DFT results

YFe6Sn6 [Immm] was studied in r²SCAN, where its distance between nearest iron atoms equals 2.70 Å, its nearest-neighbour Fe–Sn distance equals 2.70 Å and its nearest-neighbour Y–Sn distance equals 3.01 Å.